DFT results

## L12 Pt3Sn in Pm-3m, +1% biaxial strain in the (001) plane
DFT (r2SCAN) results
density: 17.80 g/cm3
mean distance to the closest neighbouring atom: 2.843 Å
shortest bond length from Sn to its first coordination sphere: 2.843 Å
distance from Sn to its farthest first-shell neighbor: 2.875 Å
lattice strain perpendicular to the (001) planes: -1.253 %

## hexagonal nickel(II) telluride
DFT (PBEsol) results
density: 8.748 g/cm3
mean distance to the closest neighbouring atom: 2.611 Å
a-axis lattice constant: 3.971 Å
c: 5.179 Å
mean bond length between the Ni site and its 8 nearest neighbours: 2.622 Å
observed: density = 8.47 g/cm³ (imgreite, calculated from X-ray cell), a = 3.965, c = 5.358 Å (NiAs type, 298 K)

## body-centered cubic tantalum
DFT (PBEsol) results
density: 17.00 g/cm3
mean distance to the closest neighbouring atom: 2.842 Å
a-axis lattice constant: 3.282 Å
Ta–neighbour distance averaged over the 8 closest atoms: 2.842 Å
observed: density = 16.65 g/cm³ (bcc), a = 3.303 Å (body-centered cubic, 293 K)

## CsTiBr3 in P63/mmc
DFT (PBEsol) results
density: 4.659 g/cm3
mean distance to the closest neighbouring atom: 2.845 Å
a-axis lattice constant: 7.693 Å
c: 5.848 Å
mean bond length between the Ti site and its 6 nearest neighbours: 2.634 Å
observed: a = 7.64, c = 6.16 Å (hexagonal)